[r²SCAN] monoclinic Pd₃Pt₃Cu₄ [P2/m], superlattice period 1 + 1: Pd–neighbour distance averaged over the 12 closest atoms = 2.735 Å, Pt–neighbour distance averaged over the 12 closest atoms = 2.735 Å